Calculated properties

When In<sub>3</sub>Al<sub>3</sub>Sb<sub>2</sub>As<sub>4</sub> [P3m1] (under biaxial strain of -1% in the (11-20) plane) is calculated with PBEsol (remark: without LO-TO splitting), the highest optical phonon frequency at Γ is 367 cm^-1.
When Hf2Si2TeSe [P4mm] is calculated with PET-MAD-S 1.6 (machine-learned potential), the Hill shear modulus is 48.11 GPa, the Young's modulus (Voigt–Reuss–Hill average) is 111.5 GPa, the single-crystal elastic constant C11 is 197.4 GPa, the single-crystal elastic constant C12 is 50.93 GPa, the single-crystal elastic constant C13 is 26.42 GPa and the single-crystal elastic constant C33 is 38.97 GPa.
When CuIn [P63/mmc] (+1.5% uniaxial strain along [1-100]) is calculated with r2SCAN, the lowest ω<sub>opt</sub>(Γ) (< 0 if imaginary) is 102.0 cm^-1.
We ran PET-MAD-S 1.6 (machine-learned potential) on Cd<sub>3</sub>ZnO<sub>4</sub> [P-43m] and found that its cell volume per atom is 15 Å³ per atom.
When La<sub>2</sub>MnCoSi<sub>6</sub> [Amm2] is calculated with PBEsol (remark: doubtful: it relaxed to a cell whose proportions differ from the given one's by over 8%), the cell volume per atom is 17 Å³ per atom.
When Ga3AsBi2 [I-4m2] is calculated with r2SCAN, the calculated density is 6.764 g/cm^3, the avg. NN distance r<sub>NN</sub> is 2.626 Å, the cell parameter a is 4.326 Å, the c lattice constant is 18.42 Å and the mean Bi-site bond distance (CN = 4) is 2.710 Å.
We ran HISS on VAu7 [Fm-3m] and found that its lowest ω<sub>opt</sub>(Γ) (< 0 if imaginary) is 53.19 cm^-1.
We ran PET-OMat-S (machine-learned potential) on GdAgGa<sub>2</sub>Al [I-4m2] and found that its cell volume per atom is 20 Å³ per atom.
We ran HSE06 on Hf<sub>2</sub>Ti<sub>2</sub>CN<sub>3</sub> [Pmmm] and found that its calculated VBM–CBM gap is 0.0 eV.
When Ta<sub>3</sub>Au<sub>2</sub> [I4/mmm] is calculated with optB86b-vdW, the cell volume per atom is 18 Å³ per atom.
When SiSn [R-3m] (-0.5% [0001] uniaxial strain) is calculated with PBEsol, the N(E) within ~0.2 eV of E<sub>F</sub> is 0.261 states/eV per atom, the ⟨v<sub>F</sub>⟩ is 4.625 10⁵ m/s, the ΔE vs. the undeformed cell is 0.202 meV per atom and the uniaxial stress σ (positive in tension) is -0.492 GPa.
We ran rVV10 on ZrTi<sub>3</sub>Te<sub>8</sub> [R-3m] (-0.5% [1-100] uniaxial strain) and found that its ΔE vs. the undeformed cell is 0.071 meV per atom and its uniaxial stress σ (positive in tension) is -0.285 GPa.